Calculated properties

Formula; Symmetry; System; Theory; Remark; Result
rhombohedral RbK₂Cu₃P₂; #166; -; DD-PBE0+SOC; -; computed minimum vertical band gap 2.190 eV
cubic Mo₆NiGa; #200; -; DFT-r2SCAN; -; average DOS within approximately ±0.2 eV of the Fermi level 0.684 states/eV per atom
monoclinic In₆PBi₂Sb₃; #8; +2% uniaxial strain along [001]; DFT-r2SCAN; -; "longest Sb bond length in the first coordination shell 2.944 Å; average transverse strain -0.570 %"
orthorhombic FeC₄O₄; #72; -1% uniaxial strain along [100]; rev-vdW-DF2; -; mean atomic volume 13.9 A^3/atom
monoclinic Al₂ClBr₅; #6; -; r2SCAN+D3(BJ); doubtful; harmonic average of the effective mass of holes over crystal directions 1.957 m_0
cubic Ru₂FeAl; #225; +1.6% biaxial strain in the (110) plane, other dimensions held; HISS; not the ground state; "average DOS within approximately ±0.2 eV of the Fermi level 0.509 states/eV per atom; DOS spin polarization near EF -7.66 %; highest spin magnetic moment among all atomic sites 3.512 Bohr magnetons"
CuAu-type copper gallium sulfide; -; -; DFT-HSE06; doubtful: it includes the strain energy of another functional's geometry; formation energy from the elements -0.70 eV/atom
CaIrAlSn; Cmc21; at 2 GPa; HISS; -; average DOS within approximately ±0.2 eV of the Fermi level 0.365 states/eV per atom
CoAl5; P4/mmm; -; PET-OMat-S (machine-learned potential); without LO-TO splitting; highest phonon wavenumber at q = 0 (without LO–TO splitting) 312 1/cm
tetragonal PbLa₂Nb₂O₉; #139; -; LAK; -; electron band mass 0.49 m_0
tetragonal Lu₂Pt₂In; #127; -; DFT-HSE06; -; K0 110 GPa
tetragonal TiLi; #129; -; RPA@r2SCAN; doubtful: it includes the strain energy of another functional's geometry; formation energy from the elements 0.13 eV/atom
hexagonal GePBr; #186; -; CHGNet 0.3.0+D3(BJ) (machine-learned potential); doubtful: it relaxed to a cell whose proportions differ from the given one's by over 8%; lowest optical-branch frequency at the BZ center (negative for an imaginary mode) 16.98 1/cm
triclinic C₄H₅N₃O₂; #1; +2% uniaxial strain along [010]; DFT-r2SCAN; -; harmonic average of the effective mass of holes over crystal directions 1.766 m_0
La2AgP2O; C2/m; -; DFT-HSE06; -; computed E_gap 0.60 eV
Hf7AlC2N2; Pmm2; at 16 GPa; PET-OMat-S (machine-learned potential); -; mean atomic volume 14.3 A^3/atom